1/2[1$\bar{1}$0](111) slip in GaSb (gallium antimonide) in F$\bar{4}$3m (shuffle-type slip, both in-plane axes elongated by 2%) was studied in LDA on r2SCAN geometries (remark: not checked against measurements), where its γ$_{usf}$, relaxed parallel as well as perpendicular to the slip plane equals 859 mJ/m².